DFT results

| formula | space group | system | functional | result |
|---|---|---|---|---|
| MoNbN2 | P-6m2 | - | SevenNet-l3i5 (machine-learned potential) | softest optical mode frequency at q = 0 (negative if unstable) 113.8 cm⁻¹ |
| chalcopyrite magnesium germanium diarsenide | - | - | MS2 | electron effective mass 0.11 m0 |
| iron dibromide | - | atomically thin sheet | PBEsol | workfunction 5.12 eV |
| rhombohedral LaSc2BiO6 | R32 | - | PBEsol | formation energy from the elements -3.00 eV/atom |